Calculated properties

HSE06 on r²SCAN geometries predicts that an In atom (bonded to 6 O at 2.10 to 2.35 Å) in In<sub>2</sub>O<sub>3</sub> (amorphous) (defect-free, quenched sample 7) (remark: such values missed their lab check, which had only other elements; a learned potential made the glass) has a quadrupole coupling C_Q of ¹¹⁵In of -245 MHz.

ωB97M-V//ωB97X-D3(BJ) predicts that the exchange reaction WOCl<sub>4</sub>(g) + GeH<sub>4</sub>(g) → WH(O)Cl<sub>3</sub>(g) + GeH<sub>3</sub>Cl(g) (remark: not checked against measurements) has a reaction enthalpy at 298 K of 4.9 kJ/mol, a Gibbs energy of reaction at 100 °C and 1 bar of -7.5 kJ/mol, a Gibbs energy of reaction at 200 °C and 1 bar of -10.9 kJ/mol, a Gibbs energy of reaction at 300 °C and 1 bar of -14.3 kJ/mol and a Gibbs energy of reaction at 400 °C and 1 bar of -17.8 kJ/mol.

HSE06 predicts that Pt on Si's site next to Se on Si's site in diamond cubic Si in Fd-3m (charge 0, spin 1, about C3v symmetry, nucleus: Se with 3 Si at 2.42 Å and 1 Pt at 2.50 Å, part of the defect, 2.5 Å from the atom with the most spin) (remark: the ground state is unsure; sensitive to the k-mesh; rough, as it's sensitive to the k-mesh; the isotropic part lacks core polarization; in a test radical the isotropic part was over 25% off the all-electron value) has a principal ⁷⁷Se hyperfine value (smallest in size) of -30.3 MHz, a principal ⁷⁷Se hyperfine value (middle in size) of -30.3 MHz and a principal ⁷⁷Se hyperfine value (largest in size) of -39.2 MHz.

rev-vdW-DF2 predicts that the band of the in-plane vibration of H bonded to three Rh (the higher in wavenumber of 2 such; one mode per cell) at the reacting site before the step Me* + H* → CH4 (earlier: CH4 dissociates at a bond to H) on adsorbate-free Rh(111) (1.0 nm² cell) (remark: such values missed their lab check in r2SCAN+rVV10) has a harmonic wavenumber of 793 cm-1.

r2SCAN gives an O atom (bonded to 1 In and 4 Zn; 3.03 Å from the defect) at an O vacancy (charge 0; the missing O was bonded to 1 In and 3 Zn; nearest metals Zn at 1.5 Å, Zn at 2.0 Å, Zn at 2.4 Å, In at 2.5 Å and Zn at 3.1 Å) in amorphous InZnO_x (In/Zn = 1/5) (remark: not checked against measurements; a learned potential made the glass; with the core hole its sign may differ) an initial-state O 1s binding-energy shift (relative to its element's mean in the defect-free film) of 0.33 eV and an initial-state O 1s binding-energy shift (relative to the same atom without the defect) of 0.01 eV.

PBEsol predicts that lanthanum-doped tetragonal HfO<sub>2</sub> (space group P42/nmc) with La on 12.5% of its cation sites and compensating vacancies on 3.12% of its O sites (clamped to the polar phase's (001) plane at +2% biaxial strain, in its own lowest orientation, one quasi-random Hf28La4O62 cell) (remark: not checked against measurements; the tetragonal cell is distorted, and is tetragonal only on average) has a shortest edge of the pseudocubic cell of 5.075 Å, a middle edge of the pseudocubic cell of 5.193 Å and a longest edge of the pseudocubic cell of 5.366 Å.

a mean-field microkinetic model on r²SCAN+rVV10//rev-vdW-DF2 (worse than guessing on published processes) predicts that thermal ALD of ZrAl3 on Al-terminated D023-ZrAl3(110) from Zr(N(CH3)2)3Cp, then Al(CH3)3, then H2 (doses: 10 Pa for 2 s then 100 Pa for 10 s then 100 Pa for 10 s, with 5 s purges) (remark: this model missed its lab check; the model has no sink for the precursor's carbon, so any that stays limits growth; no growth of ZrAl3, with solid C favoured; that may be false, as this functional puts deposition too far uphill) has a net Al growth per cycle (200 °C) of 0.00 atoms/nm² and a net Zr growth per cycle (200 °C) of 0.00 atoms/nm².

optB86b-vdW gives a bilayer of PtSSe (Se-Pt-S from the bottom) on PtSSe (S-Pt-Se from the bottom) sliding from AbC AbC to AbC BcA stacking (sites lettered from the bottom, anions in capitals) (remark: not checked against measurements) a lattice constant (fixed at the lone layer's) of 3.625 Å.

r²SCAN on r²SCAN+rVV10 geometries gives HfS<sub>2</sub> (P-3m1) with N replacing 5.56% of the S atoms, i.e. 1.7×10²¹ N atoms per cm³ (bulk layered crystal, periodic array of neutral dopants, at the undoped r2SCAN+rVV10 lattice, no spin-orbit coupling) (remark: the same calculation in HSE06 missed its lab check) an optical effective mass along c (undoped host with as many holes in rigid bands) of 0.633 m_e and an optical effective mass perpendicular to c (undoped host with as many holes in rigid bands) of 1.09 m_e.

LAK ΔSCF on r²SCAN geometries gives an In atom (with a share of the trapped electrons; neighbours O at 2.09, 2.17, 2.17 and 2.17 Å; nearest metal In at 2.87 Å; 2.67 Å from the defect) at interstitial H (charge -1; as a hydroxyl; nearest metals Zn at 2.5 Å, Zn at 2.6 Å, In at 2.7 Å, In at 2.7 Å and In at 2.8 Å) in amorphous InZnO_x (In/Zn = 5/1) (remark: not checked against measurements; a learned potential made the glass; it may ionize in a larger cell; metals trap two of the electrons, and in HSE06 such forms are almost never as stable as charge +1; without the cell's charged background, about 0.2 eV higher per unit of positive charge) a core-level In 3d binding-energy shift (relative to its element's mean in the defect-free film) of -0.46 eV.

r²SCAN+rVV10 gives the band of the umbrella of CH3 bonded to N (mixed with the antisymmetric deformation of CH3 bonded to N; 8 modes per cell) at the reacting site after the step Hf(NMe2)4 → Hf(NMe2)3* + NMe2* on bare buckled-dimer Ge(100)-p(2×2) surface (1.3 nm² cell) (remark: not checked against measurements; the product may have lower forms) an infrared intensity (per cell, field normal to the surface) of 3.9 km/mol.

r²SCAN ΔSCF on HSE06 geometries gives an added F atom (bonded to 1 Si at 1.75 Å; 0.6 Å into the amorphous SiO2 from the interface at the Si face (0001) of 4H-SiC) at an O vacancy with added F (charge -1; 0.8 Å into the amorphous SiO2 from the interface at the Si face (0001) of 4H-SiC) in a stack of SiO<sub>2</sub>/4H-SiC stack with (0001) and (000-1) interfaces (remark: atoms' shifts narrowly missed their lab check; one small model of the interface; the passivant doesn't stay bonded at the defect) a core-level F 1s binding energy (from the valence band maximum of 4H-SiC, calibrated to one measured line) of 682.82 eV.

LDA predicts that a bilayer of MoSiGeN4 (N-Si-N-Mo-N-Ge-N from the bottom) on MoSiGeN4 (N-Ge-N-Mo-N-Si-N from the bottom) in AbBcBbA CbBaBbC stacking (sites lettered from the bottom, anions in capitals) (remark: not checked against measurements) has an energy relative to AbBcBbA BaAcAaB stacking of 50.28 meV per unit cell, an interlayer spacing between the facing atomic planes of 3.195 Å, an interlayer shear mode of rigid layers of 5.7 cm-1 and an interlayer breathing mode of rigid layers of 21.3 cm-1.

PBEsol ΔSCF on HSE06 geometries predicts that an O atom (bonded to 1 Al at 1.74 Å and 1 Zr at 1.89 Å with an angle of 127°; bonded to the added Al; 0.5 Å into the orthorhombic Hf0.5Zr0.5O2 from the interface) at an O vacancy with 2 Al in place of Hf and Zr beside it (charge 0; 1.1 Å into the orthorhombic Hf0.5Zr0.5O2 from the interface) in a stack of orthorhombic Hf0.5Zr0.5O2(100) on amorphous SiO2 (remark: atoms' shifts narrowly missed their lab check; one small model of the interface; the alloy is an ordered stand-in) has a core-level O 1s binding-energy shift (relative to the mean line inside the orthorhombic Hf0.5Zr0.5O2 without the defect) of -0.77 eV, an initial-state part of the O 1s shift (relative to the mean line inside the orthorhombic Hf0.5Zr0.5O2 without the defect) of -1.15 eV and a final-state (screening) part of the O 1s shift (relative to the mean line inside the orthorhombic Hf0.5Zr0.5O2 without the defect) of 0.38 eV.

transition-state theory on HSE06-D3(BJ)//r²SCAN+rVV10 predicts that the reaction H* + H* → H2(g) (recombinative desorption) at two top atoms that face each other across a trough (In-H and Sb-H) on otherwise bare InSb(110) (1.80 nm² cell) (remark: r2SCAN+rVV10 missed its lab check on barriers) has a log10 of the rate constant of crossing the barrier in s⁻¹ (300 °C) of 7.3, a log10 of the rate constant of crossing the barrier in s⁻¹ (400 °C) of 8.1 and a log10 of the rate constant of crossing the barrier in s⁻¹ (500 °C) of 8.7.

r²SCAN+rVV10//rev-vdW-DF2 gives AlH(CH<sub>3</sub>)<sub>2</sub>* → Al(CH<sub>3</sub>)<sub>2</sub>* + H* on Cl-precovered Al/Rh-terminated RhAl(110) (5.9 Cl/nm²) (1.01 nm² cell) (remark: the same calculation in rev-vdW-DF2 missed its lab check on clean surfaces' barriers; the layer rearranges into a higher form than its reference, and a lower one may exist; the clean surface's value is doubtful) an energy of the transition state less that on the clean surface, both relative to the gas of 0.18 eV.

r²SCAN with a full core hole predicts that an O atom (neighbours Ga at 1.81 Å (which has 4 O), Zn at 1.98 Å (4 O), In at 2.08 Å (5 O)) in amorphous In-Ga-Zn oxide (In:Ga:Zn = 1:4:1) (defect-free, quenched sample 4, 1 eV broadening, energy scale calibrated to ZnO's measured peak) (remark: not checked against measurements; a learned potential made the glass) has a peak cross-section of the O K-edge absorption (1st of 3 peaks) of 0.90 Mb, a peak cross-section of the O K-edge absorption (2nd of 3 peaks) of 0.85 Mb and a peak cross-section of the O K-edge absorption (3rd of 3 peaks) of 0.43 Mb.

HSE06 gives a Ca–vacancy defect pair (CaHf–VO) in monoclinic HfO<sub>2</sub> in P2<sub>1</sub>/c (charge +1, spin 1/2, on the O site with 3 Hf at a mean 2.08 Å, about C1 symmetry, nucleus: O with 2 Hf at 2.12 to 2.23 Å and 1 Ca at 2.26 Å, with the most spin) (remark: this charge is never the stable one) a principal ¹⁷O hyperfine value (smallest in size) of 77.0 MHz, a principal ¹⁷O hyperfine value (middle in size) of 78.4 MHz, a principal ¹⁷O hyperfine value (largest in size) of -290 MHz and a core-polarization part of the isotropic ¹⁷O hyperfine coupling of 104 MHz.

HSE06 on r²SCAN geometries predicts that an In atom (bonded to 5 O at 2.09 to 2.20 Å) in amorphous InZnO_x (In/Zn = 1/2) (defect-free, quenched sample 3) (remark: such values missed their lab check, which had only other elements; a learned potential made the glass) has a quadrupole coupling C_Q of ¹¹⁵In of 288 MHz.

r²SCAN+rVV10 predicts that rutile TiO<sub>2</sub> codoped with 1 Zn_Ti and 2 Sb_Ti per 16 f.u. (lowest arrangement found, stress-free, space group P1) (remark: not checked against measurements; the rutile cell can't hold a distortion that may lower it; its symmetry isn't settled) has a share of O in the valence band edge of 0.98, a share of Ti in the conduction band edge of 0.92 and a share of O in the conduction band edge of 0.05.

HSE06 on r²SCAN+rVV10 geometries gives monoclinic (P21/c) ZrO2 with Gd on 12.5% of the cation sites and F on 6.25% of the anion sites (stress-free, one quasi-random Zr28Gd4O60F4 cell) (remark: not checked against measurements; 4f levels left out) a calculated band gap (counting any defect levels) of 5.35 eV.

r²SCAN+rVV10 gives the band of the antisymmetric Hf-Cl stretch of Cl bonded to Hf (2 modes per cell) at the reacting site after the step O-H* + HfCl4 → O-HfCl3* + HCl on α-quartz SiO2(0001) with 9.7 geminal silanols per nm² (1.4 nm² cell) (remark: the product may have lower forms) a mean length of the stretching bonds of 2.345 Å and a Cartesian force constant between the bond's two atoms (along the bond) of 13.1 eV/Å².

harmonic transition-state theory on optB88-vdW//rev-vdW-DF2 predicts that the reaction Ru(dmbd)(CO)3* → Ru(CH3C(CH2)C(CH2)CH2)(CO)3* + H* on Ru(10-15) precovered with 11.8 H per nm² (1.69 nm² cell, dmbd: 2,3-dimethylbutadiene) (remark: the same calculation in rev-vdW-DF2 missed its lab check on clean surfaces' barriers; an adsorbed state may be short-lived; it may split as it lands; may be too fast, as any rise to the separated fragments isn't counted) has a log10 of the forward rate constant in s⁻¹ (200 °C) of -4.6, a log10 of the forward rate constant in s⁻¹ (300 °C) of -1.7 and a log10 of the forward rate constant in s⁻¹ (400 °C) of 0.3.

RPBE at r²SCAN's lattice gives an As–H defect pair (As<sub>Ga</sub>–H<sub>i</sub>) in GaAs (charge +1, C3v symmetry) a bond length H-As (at the defect, 64-site cell, one k-point) of 1.560 Å.